1. gallium nitride (GaN), Fe-vacancy pair (Fe<sub>Ga</sub>–V<sub>Ga</sub>), net spin 2 μB at charge 0 and 3 μB at charge -1: r2SCAN (remark: the spin is unsure; may be a broken-symmetry spin state; such values missed their lab check) Franck–Condon shift d<sub>FC</sub> in charge state 0, from the geometry of charge state -1 0.36 eV, S (q = 0, from the q = -1 geometry) 8.6, effective phonon energy at charge 0, 0/-1 configuration coordinate 31 meV, Franck–Condon shift d<sub>FC</sub> in charge state -1, from the geometry of charge state 0 0.35 eV, S (q = -1, from the q = 0 geometry) 7.5, effective phonon energy at charge -1, 0/-1 configuration coordinate 35 meV
2. distorted cubic TaN(100) without adsorbates, surface N atom (bonded to 3 Ta, and to W of the adsorbate; 0.7 Å above the adsorbate-free surface's top heavy atom) beside intact adsorbed W(NtBu)2(NMe2)2, coverage 0.65 per nm²: r2SCAN+rVV10 (remark: the thin slab distorts; the surface is metastable, as it has a lower form; at best metastable, as a reacted form is lower; a bond of the surface opens) shortest N–Ta bond length 1.90 Å, longest N–Ta bond length 2.40 Å, r(N_surf–W_ads) 1.94 Å
3. SiH3(NiPr2) adsorbed on chlorinated monoclinic HfO2(-111), with 2.3 terminal Cl and 6.9 bridging Cl per nm², coverage 0.76 per nm², intact: ωB97M-V//r2SCAN+rVV10 (remark: not checked against measurements) ΔE<sub>ads</sub> (negative means binding) -0.61 eV
4. gallium antimonide (GaSb), Ga-site Rh (Rh<sub>Ga</sub>): DD-RSH-CAM (remark: a charge may not be stable) lowest stable charge state -2 e
5. sapphire (Al<sub>2</sub>O<sub>3</sub>), Hf-Zn pair (Hf<sub>Al</sub>–Zn<sub>Al</sub>), charge +1, spin 1/2, about C1 symmetry, nucleus: Al with 6 O at 1.83 to 1.99 Å, 1.95 Å from the atom with the most spin: r2SCAN on HSE06 geometries (remark: HSE06, which gave the structure, may spread the hole too far; the isotropic part lacks core polarization) ²⁷Al isotropic hyperfine coupling constant -9.81 MHz, axial part b of the aluminum-27 hyperfine interaction (A∥ = A<sub>iso</sub> + 2b) 0.53 MHz
6. ceria (CeO2) (space group Fm-3m), Sc on Ce's site, net spin 3 μB at charge +2 and 2 μB at charge +1: r2SCAN (remark: the same atoms are lower as another defect; such energies were too low in their lab check) classical (Franck-Condon) emission energy for radiative electron capture at charge +2 1.15 eV, E<sub>opt</sub> (vertical), hole photoionization to the valence band from charge +2 1.08 eV
7. bare Mo(110), surface Mo atom (bonded to 10 Mo, and to Br of the adsorbate; level with the adsorbate-free surface's top heavy atom; one of 6 alike) beside intact adsorbed TiBr4, coverage 0.89 per nm²: r2SCAN ΔSCF on r2SCAN+rVV10 geometries (remark: its lab check passed, but had no case like this; partly dissociated, with a bond stretched by over 18%; at best metastable, as a reacted form is lower) E<sub>B</sub>(Mo 3d5/2) (E<sub>F</sub> = 0, calibrated to one experimental line) 227.69 eV, Mo 3d5/2 BE shift from the substrate signal -0.21 eV, initial-state term of ΔE<sub>B</sub>(Mo 3d5/2) relative to the substrate line -0.05 eV, final-state contribution to the Mo 3d5/2 core-level shift relative to the substrate peak -0.16 eV
8. pristine Ru(0001), ordered monolayer of the carboxylic acid C7HF5O2 (R-COOH → RCOO* + ½ H2, R = pentafluorophenyl), 3.17 molecules per nm², 2 per cell: rev-vdW-DF2 (remark: this kind of calculation missed its lab check) monolayer height, measured from the uncoated surface's highest atom to the molecules' highest atom with H omitted 8.3 Å
9. rutile (O<sub>2</sub>Ti), Ti-site Au (Au<sub>Ti</sub>), charge +1: r2SCAN (remark: such values missed their lab check) oxygen 1s initial-state chemical shift in binding energy, referenced to the perfect lattice and averaged over the 4 atoms in the lower-valued of 2 distinct sets lying 2.0 Å from the centre of the defect 0.61 eV, initial-state ΔE<sub>B</sub>(O 1s) w.r.t. perfect crystal (avg. of 2 atoms at r = 2.0 Å from defect center, higher-valued of 2 site types at this r) 0.67 eV, O 1s binding-energy shift from the defect-free crystal in the initial-state approximation (average of 4 atoms 3.5 Å from the defect center) -0.01 eV, O 1s binding-energy shift from the defect-free crystal in the initial-state approximation (average of 3 atoms 3.6 Å from the defect center) 0.00 eV, O 1s binding-energy shift from the defect-free crystal in the initial-state approximation (average of 2 atoms 4.1 Å from the defect center) -0.09 eV
10. second reaction intermediate of Ge-Si bond breaking in the wet etching of SiGe by aqueous NH<sub>2</sub>O⁻ (cluster model GeH(OH)<sub>2</sub>-SiH<sub>3</sub>), 3 further explicit waters, etchant at 1 mol/L, associative path; at this point: with the bond broken and a new group on the center: B3LYP-D4/C-PCM Ge(central)–Si(leaving) bond length 4.518 Å
11. perovskite SrTiO3 with 2 Bi for Sr and 2 Sc for Ti in 8 formula units, one quasi-random cell, stress-free, space group Cc: r2SCAN+rVV10 (remark: not checked against measurements) normalised weight w_O at the valence band edge 0.93, fraction of Ti character at the bottom of the conduction band 0.90, fraction of O character at the bottom of the conduction band 0.07
12. polar orthorhombic (Pca21) HfO2 with Ce on 6.25% of the cation sites, (001) film at +3% biaxial strain, one quasi-random Hf30Ce2O64 cell, uniform polarization reversal with the polar and spacer layers swapping roles: r2SCAN+rVV10 (remark: this method missed its lab check; the path passes a structure below both polar states; real films switch at far lower fields) E<sub>c</sub>,int from the path's maximum slope, forward direction 23.7 MV/cm, homogeneous-switching coercive field from the path's steepest slope, backward 27.2 MV/cm
13. Pt at the coincidence interface of Cu(111) with Ta-terminated WC-type TaN(0001), substituting on the most open Cu site, one solute atom per 0.66 nm², matched at 4:3 surface cells, rotated by 30°, TaN strained by -0.6% and -0.6%: r2SCAN (remark: not checked against measurements; an idealized interface, with no sites tried inside the TaN) ΔE<sub>seg</sub> (bulk Cu substitutional reference, negative = exothermic segregation) -0.39 eV
14. α-cristobalite SiO<sub>2</sub>(101) surface with 4.9 single silanol groups/nm², reaction O-SiH2(SiH3)* + H2O → O-SiH2(OH)* + SiH4 (co-reactant's ligand exchange; following O-H* + Si3H8 → O-SiH2(SiH3)* + SiH4; the grafted Si is bonded to one O of the surface), 1.63 nm² cell: rev-vdW-DF2//r2SCAN+rVV10 (remark: not checked against measurements) pre-reaction adsorption energy (negative = energetically favorable) -0.67 eV, ΔE from infinitely separated reactants to infinitely separated products -1.31 eV, ΔE<sub>rxn</sub> (separated reactants → separated products, best site found) -1.36 eV, ΔE<sub>rxn</sub> from separated reactants to products still adsorbed on the surface -1.56 eV, desorption energy of the gas-phase product 0.25 eV
15. antiparallel bilayer of Bi2Se3 in AbCaB CbAcB stacking, sites lettered from the bottom, anions in capitals: LDA (remark: not checked against measurements) perpendicular distance between facing atomic planes of neighbouring layers 2.540 Å, out-of-plane potential difference (top minus bottom, in vacuum) 34.1 mV, interlayer shear frequency ω<sub>S</sub> in the rigid-layer model 13.9 1/cm, LB mode frequency (rigid-layer approximation) 23.4 1/cm, ⟨φ⟩_top − ⟨φ⟩_bottom (layer averages of the electrostatic potential at the atoms) 24.7 mV
16. hexagonal niobium nitride (NbN) (space group P-6m2), F in an interstitial position (F<sub>i</sub>), most stable site, F next to 3 Nb and 6 N: r2SCAN ħω_min of the three F normal modes (frozen host) 37 meV, ħω_2 of F in the frozen host (ω<sub>1</sub> ≤ ω<sub>2</sub> ≤ ω<sub>3</sub>) 93 meV, highest of the three localised-mode energies of fluorine (frozen host) 93 meV
17. amorphous ternary oxide containing indium and gallium in a mole ratio of 1 to 2, O atom (of those within 4 Å) whose 1s level changes most at an O vacancy holding one H (charge +1): r2SCAN ΔSCF (remark: not checked against measurements; a learned potential made the glass; without the cell's charged background, about 0.2 eV higher per unit of positive charge; some sites aren't minima in HSE06; some sites include a lasting rearrangement of the glass) O 1s XPS binding-energy shift from the element's mean in the defect-free film (24-site average) 0.26 eV, O 1s core-level shift (CLS) from the mean O 1s BE of the defect-free film, minimum across 24 sites -0.99 eV, highest of 24 site-resolved oxygen 1s binding-energy shifts, with the oxygen mean in the defect-free film taken as zero 1.06 eV, average O 1s binding energy shift of the 6 O atoms coordinated by 3 Ga, with respect to the O average in the defect-free film 0.48 eV, mean O 1s binding-energy shift of the 3 sites coordinated by 2 In and 1 Ga, referenced to the mean for O in the defect-free film -0.24 eV, mean O 1s binding-energy shift of the 3 sites coordinated by 2 In and 2 Ga, referenced to the mean for O in the defect-free film 0.26 eV
18. monoclinic ZrO2 (space group P21/c), Nb on Zr's site next to interstitial O, charge 0, spin 1/2, about C1 symmetry, nucleus: Zr with 7 O at 2.06 to 2.30 Å, 3.13 Å from the atom with the most spin: r2SCAN on HSE06 geometries (remark: this charge is never the stable one) spin-up minus spin-down electron count in the atom's Voronoi cell -0.008 electrons
19. clean strained-Si (001) surface (2×1, +1.5% in-plane strain), neutral S atom on Si's site, 2.44 nm² cell: RPBE//r2SCAN+rVV10 (remark: r2SCAN+rVV10 missed its lab check; includes a rearrangement of the surface; its electronic state is in doubt; may include the trapping of the dopant's carrier; the reference's carrier lies at the surface, so it depends on that one's depth) energy of the atom in the second layer relative to the ninth layer -1.12 eV, energy change on moving the atom from the ninth to the third layer, between dimer rows -0.24 eV, E<sub>seg</sub>, 9th → 4th layer, under a dimer row (negative if favorable) -1.69 eV
20. Ge, P-Sb pair (P<sub>Ge</sub>–Sb<sub>Ge</sub>), net spin 1 μB at charge +1 and 0 μB at charge 0: HSE06 (remark: one charge is never the lowest (negative U); it has rearranged away from the named sites; the pair isn't bound at some charges; one vibration describes it poorly; from an extrapolated curve; such values missed their lab check) S (q = +1, from the q = 0 geometry) 45, S (q = 0, from the q = +1 geometry) 27
21. hexagonal CSi (space group P6<sub>3</sub>mc), Nb on Si's site at the threading edge (a-type) dislocation, 4H polytype, Burgers vector 1/3⟨11-20⟩, line along [0001], glide plane (1-100), lowest core structure found, one defect per 10.1 Å of line: HSE06 on r2SCAN geometries (remark: the same calculation in r2SCAN missed its lab check in Si; may not be converged with the cell's size; a better reconstructed core would probably bind less) defect–dislocation interaction energy at E<sub>F</sub> = E<sub>g</sub>/2 above the VBM, attraction counted as positive, charge 0 at the core and +1 in bulk 3.70 eV, segregation energy to the dislocation for charge state +1, sign chosen so that positive means attraction 3.31 eV, segregation energy to the dislocation for charge state 0, sign chosen so that positive means attraction 4.21 eV, segregation energy to the dislocation for charge state -1, sign chosen so that positive means attraction 5.28 eV
22. cubic ScAl intermetallic (space group Pm-3m), Sc-site K (K<sub>Sc</sub>), rich limits set by the pure elements or spontaneous vacancies, ignoring other compounds: RPBE on r2SCAN geometries (remark: not checked against measurements; may not be converged with the cell's size) dissolution energy of K from bulk K (Sc-rich) 3.06 eV, dissolution energy of K from bulk K (Al-rich) 2.19 eV
23. bare rutile GeO<sub>2</sub>(110) slab, etch step *Ge + *OH + HBr(g) → *Ge-Br + H2O(g) (HBr turning OH into H2O; once the site has reacted with 1 HBr), 1.07 nm² cell: RPBE//r2SCAN+rVV10 (remark: not checked against measurements; sensitive to the slab's thickness) energy of adsorption before reaction (negative = favourable) 0.08 eV, relative energy of the separated products (separated reactants = 0) 1.20 eV, reaction energy ΔE at the most favourable site found (isolated reactants to isolated products) 0.72 eV, E(adsorbed products) − E(separated reactants) 0.04 eV
24. Al(CH<sub>3</sub>)I–Cl bond-breaking step Al(CH<sub>3</sub>)ClI* → Al(CH<sub>3</sub>)I* + Cl* on Al-terminated D023-ZrAl<sub>3</sub>(110): rev-vdW-DF2 length of the breaking Al-Cl bond in the transition state 3.21 Å, magnitude of the TS imaginary frequency with the slab atoms held fixed 49 1/cm, net atomic Bader charges summed over the adsorbate in the transition state -1.23 e, ZPE correction to E<sub>a</sub>,fwd -0.01 eV